## rhombohedral strontium iron silver oxide (Sr$_{2}$FeAgO$_{6}$) in R$\bar{3}$
AM05 results
remark: doubtful: it includes the strain energy of another functional's geometry
ΔH$_{f}$: -1.6 eV per atom